{"compound": "Ru(CH3C(CH2)CH3)Cl3* → RuCl3* + CH3C(CH2)CH3* on the Al/Ru-terminated RuAl(110) surface", "method": "rev-vdW-DF2", "remark": "this method puts whole depositions too far uphill", "reaction energy (each species adsorbed separately) [eV]": 0.10}
{"compound": "*CH3NC(CH3)NCH → *CH3NC(CH3)N + *CH on the Al-terminated (100) facet of NiAl", "method": "RPBE//rev-vdW-DF2", "remark": "not checked against measurements", "reaction energy (each species adsorbed separately) [eV]": -1.35}
{"compound": "α-cristobalite SiO2(101) slab with 4.9 single Si–OH groups per square nanometer of surface", "system": "reaction Mg-O-H* + ZrCl4 → Mg-O-ZrCl3* + HCl (next cycle's ligand exchange; following O-H* + MgCp2 → O-Mg(C5H5)* + CpH and then O-Mg(C5H5)* + H2O → O-Mg(OH)* + CpH; the grafted Mg is bonded to two O and one OH of the surface), 1.63 nm² supercell", "method": "rev-vdW-DF2//r2SCAN+rVV10", "remark": "not checked against measurements; the reference surface relaxed to a lower form; the starting fragment isn't quite the equation's; the surface rearranged as it relaxed", "reaction energy (from the separated reactants to the separated products) [eV]": -0.13}
{"compound": "reaction vtms* → Si(CH3)2(CHCH2)* + CH3* on Al/Cu-terminated η2-CuAl(001) (axes b < c < a)", "system": "vtms: vinyltrimethylsilane, SiC5H12", "method": "r2SCAN+rVV10//rev-vdW-DF2", "remark": "not checked against measurements", "reaction energy (each species adsorbed separately) [eV]": -0.08}
{"compound": "NH3* → NH2* + H* on Ir(111) precovered with 7.8 Cl/nm²", "system": "surface cell area 1.03 nm²", "method": "optB88-vdW//rev-vdW-DF2", "remark": "not checked against measurements; the layer rearranges into a higher form than its reference, and a lower one may exist; the search may have missed a lower arrangement of the layer", "reaction energy (each species adsorbed separately) [eV]": 1.45}
{"compound": "surface step SiIN(C(CH3)(NCH3))(CH3)* → Me-amd* + SiI* on the Ni/Si-terminated NiSi(010) surface (axes b < a < c)", "system": "Me-amd: N,N'-dimethylacetamidinate", "method": "optB88-vdW//rev-vdW-DF2", "remark": "not checked against measurements", "reaction energy (each species adsorbed separately) [eV]": -0.49}
{"compound": "Al(CH3O)I2* → Al(CH3O)I* + I* on D0₂₃-ZrAl3(110), Al-terminated", "method": "RPBE//rev-vdW-DF2", "remark": "this method puts whole depositions too far uphill", "reaction energy (each species adsorbed separately) [eV]": -0.13}
{"compound": "reaction Si2H6* → 2 SiH3* on Si-terminated Mo3Si(110) precovered with 3.7 N(CH3)2 per nm²", "system": "surface cell area 1.35 nm²", "method": "RPBE//rev-vdW-DF2", "remark": "not checked against measurements; the layer rearranges into a higher form than its reference, and a lower one may exist; an adsorbate has partly split; an adsorbed state may be short-lived; the search may have missed a lower arrangement of the layer", "reaction energy (each species adsorbed separately) [eV]": 0.72}
{"compound": "cyclo[CCH(O)CH2CH2CCHCHCH](ads) → CHCHCCH(O)CH2CH2CCH(ads) on Rh(100)", "method": "optB88-vdW//rev-vdW-DF2", "remark": "not checked against measurements", "reaction energy (each species adsorbed separately) [eV]": -0.50}
{"compound": "AlH3Cl* + Cu* ⟶ AlH2Cl* + CuH* on the mixed Al-Cu termination of the θ phase of CuAl2, (101) face", "method": "RPBE//rev-vdW-DF2", "remark": "this method puts whole depositions too far uphill", "reaction energy (each species adsorbed separately) [eV]": -0.31}
{"compound": "amorphous Hf2Si2O5N2", "system": "reaction Hf-O + HBr → Hf-Br + H-O of one molecule with one Hf-O bond, at one 2.27 Å bond picked as typical, with the attacked Hf bonded to 5 O and 2 N, and the leaving O to 3 Hf at angles of 101° and 106° to the bond", "method": "PBE0-D3(BJ) on r2SCAN+rVV10 geometries", "remark": "the same calculation in r2SCAN+rVV10 missed its lab check on reaction energies; a learned potential made the glass; other bonds change too; the search is unsure in glasses with a metal; the molecule falls apart with no barrier; the attacked bond doesn't fully break", "reaction energy (from the free gas and the empty glass, negative if favourable) [eV]": 1.80}
{"compound": "the reaction AlCl2* + NiCl2* → AlCl3* + NiCl* on Al-terminated Ni2Al3(10-11)", "method": "RPBE//rev-vdW-DF2", "remark": "this method puts whole depositions too far uphill", "reaction energy (each species adsorbed separately) [eV]": -0.27}
{"compound": "SiBrI2* scission to SiI2* + Br* on Si-terminated ZrSi2 (021) (axis convention c < a < b)", "method": "r2SCAN+rVV10//rev-vdW-DF2", "remark": "not checked against measurements", "reaction energy (each species adsorbed separately) [eV]": -0.89}
{"compound": "the reaction SiClF2* → SiF2* + Cl* on Mo/Si-terminated tetragonal MoSi2(110)", "method": "r2SCAN+rVV10//rev-vdW-DF2", "remark": "not checked against measurements", "reaction energy (each species adsorbed separately) [eV]": 0.08}
{"compound": "hydrogenated amorphous SiC with 42 atomic percent hydrogen (simulated as Si40C44H60)", "system": "reaction Si-C + HBr → Si-Br + H-C of one molecule with one Si-C bond, lowest identified by screening such bonds", "method": "PBE0-D3(BJ) on r2SCAN+rVV10 geometries", "remark": "the same calculation in r2SCAN+rVV10 missed its lab check on reaction energies; the glass is a bond-switching model", "reaction energy (from the free gas and the empty glass, negative if favourable) [eV]": -1.64}
{"compound": "surface reaction W(C6H6)2_ads → W(C6H6)_ads + C6H6_ads over W(110)", "method": "RPBE//rev-vdW-DF2", "remark": "this method puts whole depositions too far uphill; an adsorbate's ring lies on the surface, and has nearly left its metal", "reaction energy (each species adsorbed separately) [eV]": -3.40}
{"compound": "Ta(CH3)2(NH)Cl2* + CH3* formation from Ta(CH3)3(NH)Cl2* on the (10-11) plane of ε-TaN with a terminating N layer", "method": "optB88-vdW//rev-vdW-DF2", "remark": "this method puts whole depositions too far uphill", "reaction energy (each species adsorbed separately) [eV]": -1.78}
{"compound": "Si4O5N2 (amorphous)", "system": "reaction Si-N + HBr → Si-Br + H-N of one molecule with one Si-N bond, lowest identified by screening such bonds", "method": "PBE0-D3(BJ) on r2SCAN+rVV10 geometries", "remark": "the same calculation in r2SCAN+rVV10 missed its lab check on reaction energies; a learned potential made the glass", "reaction energy (from the free gas and the empty glass, negative if favourable) [eV]": -1.60}
{"compound": "otherwise H-covered Ge(110)", "system": "reaction F* + H* → HF(g) (recombinative desorption) at two top atoms that face each other across a trough (Ge-F and Sn-H), 1.36 nm² cell", "method": "HSE06-D3(BJ)//r2SCAN+rVV10 with a ωB97M-V cluster correction", "remark": "not checked against measurements", "reaction energy (to the separated products) [eV]": 2.16, "reaction energy (to the adsorbed products, before desorption) [eV]": 1.31, "desorption energy of the gaseous product [eV]": 0.85}
{"compound": "bond scission in adsorbed CH3CCH yielding CH2CCH* + H* on the Si/Ti-terminated (131) plane of the C54 polymorph of TiSi2 (Miller indices for a < b < c)", "method": "RPBE//rev-vdW-DF2", "remark": "not checked against measurements", "reaction energy (each species adsorbed separately) [eV]": 0.50}
{"compound": "surface reaction SiCl3CH3_ads → CH3_ads + SiCl3_ads at the Si/Ti-terminated (0001) surface of Ti5Si3", "method": "rev-vdW-DF2", "remark": "not checked against measurements; the program warned about an electronic state", "reaction energy (each species adsorbed separately) [eV]": -2.47}